First-principles data

When a (110) film of Pt8Pd (about 12 Å thick ({100} on the underlying cubic axes), with Ru for the outermost Pt) is calculated with HSE12s, the calculated VBM–CBM gap is 0.00 eV.
When a (001)-oriented Ti2Nb3N5 surface (space group No. 12) (thickness t = 14.5 Å) is calculated with r2SCAN+D3(BJ)-ATM, the surface energy σ is 2.23 J m⁻².
When Be6CdHgS8 (space group F-43m) is calculated with MVS, the conduction-band effective mass is 0.27 m_e.
We ran DFT-PBEsol on SmCuSi (space group No. 194) and found that its mean density of states in a window of roughly ±0.2 eV centred on EF is 3.112 states/eV per atom, its spin polarization around the Fermi energy is 86.71 % and its highest spin magnetic moment among all atomic sites is 5.300 μ_B.
We ran DFT-PBEsol on LaPtAuSi2 (space group No. 129) and found that its C33 is 223.8 GPa, its C44 is 78.32 GPa, its ν_VRH is 0.302, its longitudinal acoustic velocity (polycrystalline average) is 4.664 km s⁻¹, its polycrystalline transverse sound velocity is 2.482 km s⁻¹ and its Debye characteristic temperature from elastic data is 312.2 K.
When a 2D form of SnSe5 (space group No. 12) (2-layer stack) is calculated with rVV10, the electron affinity χ is 5.49 eV.
We ran MACE-MPA-0 (machine-learned potential) on a neutral Sn vacancy (site 2 of 6) in Sn6Ge7Si3 (space group Pm) (32-atom cell, from the pure elements) and found that its ΔEf is 1.36 eV.
When a (010)-oriented V2FePt3 surface (space group No. 65) (thickness t = 5.7 Å) is calculated with r2SCAN+rVV10 (remark: not the ground state), the net spin moment is 1.12 μB per atom.
We ran DFT-HSE06 on LaGa3Al4O12 (space group No. 8) and found that its ρ is 4.655 g/cm^3, its mean nearest-neighbour distance is 1.825 Å, its a is 10.94 Å, its unit-cell edge length b is 6.177 Å, its cell parameter along the c axis is 7.294 Å and its lattice angle β of the conventional cell is 110.3 °.
We ran mBEEF on the (100) surface of Ru2Co3 (space group C2/m) (3.6 Å film) (remark: doubtful: it includes the strain energy of another functional's geometry) and found that its surface energy σ is 2.61 J m⁻².
When the (001) surface of Hf5Bi4 (space group I4/m) (3.8 Å film) is calculated with DFT-PBEsol, the surface energy σ is 1.27 J m⁻².
We ran HSE12 on a neutral vacant Sn site in a sheet of Sn3S4Se2 (supercell size: 36 atoms) and found that its calculated maximum gap around the Fermi energy is 1.855 eV and its calculated energy separation between the highest filled and lowest empty states is 1.855 eV.
When a neutral S-on-Se antisite (site 5 of 5) in Ga7AlSe5S3 (space group P3m1) (48-atom cell) is calculated with r2SCAN+D3(BJ), the average nearest-neighbor outward relaxation at the defect site is -0.054 Å and the largest atomic shift in the host crystal is 0.054 Å.
When a Sb-on-In substitution in Bi2Te3-type In2Te3 (space group No. 166) (on 1 of 14 sublattice sites) is calculated with DFT (LDA) (remark: doubtful: the cells may differ in a second way, such as a distortion that only some of them made, so their differences needn't come from the stated change), the mean density of states in a window of roughly ±0.4 eV centred on EF is 0.239 states/eV per atom.
We ran DFT-r2SCAN on a (100)-oriented Ag2HgGeTe4 surface (space group No. 121) (thickness t = 6.3 Å) and found that its surface energy σ is 0.34 J m⁻².
We ran PET-OMat-S (machine-learned potential) on Fe2Pt2Ni3 (space group No. 139) and found that its heat of formation is -0.06 eV atom⁻¹.
We ran DFT-r2SCAN on the (10-10) surface of La3FeAl3Si2 (space group P-62m) (6.1 Å film) and found that its vacuum work function is 2.76 eV.
When a Cu-on-Zn substitution in UNi4Zn (space group No. 216) (on 1 of 4 sublattice sites) is calculated with DFT-PBEsol, the mean density of states in a window of roughly ±0.4 eV centred on EF is 1.282 states/eV per atom.
When a (100)-oriented GaB2P3 surface (space group No. 44) (thickness t = 6.7 Å) is calculated with DFT-PBEsol, the electron affinity χ is 4.94 eV.
We ran DFT-r2SCAN on a S-on-Se substitution in Pd2Se3 (space group No. 167) (on 1 of 24 sublattice sites) and found that its mean density of states in a window of roughly ±0.4 eV centred on EF is 0.507 states/eV per atom.
We ran DFT-HSE06 on a neutral vacant Hf site (site 2 of 2) in Hf2TiVO8 (space group No. 47) (supercell size: 36 atoms) and found that its net magnetic moment of the simulation cell (spin only) is 1 μ_B and its highest spin magnetic moment among all atomic sites is 0.500 μ_B.
We ran DFT-PBEsol on Gd2Pd6In (space group No. 164) and found that its heat of formation is -0.71 eV atom⁻¹.
We ran PET-MAD-S 1.6 (machine-learned potential) on a Hg-on-Al substitution (5-fold site) in Ca2Au4AgAl3 (space group No. 21) (on 1 of 9 sublattice sites) and found that its substitution energy E_sub is 0.86 eV.
When a (100)-oriented film of Sr2RhCuO6 (approximately 10 Å thick) is calculated with DFT-r2SCAN, the mean density of states in a window of roughly ±0.2 eV centred on EF is 0.167 states/eV per atom, the spin polarization around the Fermi energy is -86.39 % and the highest spin magnetic moment among all atomic sites is 1.221 μ_B.
When Hf2TiPt9 (space group No. 123) is calculated with r2SCAN+D3(BJ)-ATM+SOC, the mean density of states in a window of roughly ±0.4 eV centred on EF is 0.374 states/eV per atom.
When Sn5Se7 (space group No. 12) is calculated with PET-OMat-S (machine-learned potential), the heat of formation is -0.38 eV atom⁻¹.
We ran DFT-r2SCAN on a Fe-on-W substitution in tetragonal WO3 (space group No. 129) (dopant: Fe, 25%) and found that its a is 5.271 Å, its cell parameter along the c axis is 3.887 Å, its mean distance between the dopant and its 5 nearest neighbours is 1.816 Å and its relative change in volume per atom is -3.638 %.
We ran TASK on CeCo3B2 (space group P6/mmm) and found that its mean density of states in a window of roughly ±0.4 eV centred on EF is 0.619 states/eV per atom.
When a neutral Pd interstitial in Y3PdZn3Si2 (space group No. 157) (supercell size: 27 atoms) is calculated with DFT-PBEsol, the mean density of states in a window of roughly ±0.4 eV centred on EF is 0.424 states/eV per atom.
We ran DFT-PBEsol on a (10-11)-oriented Sr4S3 surface (space group No. 166) (thickness t = 7.3 Å) and found that its surface energy σ is 0.85 J m⁻².
We ran DFT-PBEsol on an Ir-on-Si substitution in stishovite (SiO2) (on 1 of 16 sublattice sites) and found that its net magnetic moment of the simulation cell (spin only) is 1 μ_B and its highest spin magnetic moment among all atomic sites is 0.470 μ_B.
When a neutral O interstitial in ScSi2TaO8 (space group I-4) (24-atom cell, from the pure elements) is calculated with SCAN+rVV10 (remark: doubtful: it includes the strain energy of another functional's geometry), the ΔEf is 2.65 eV.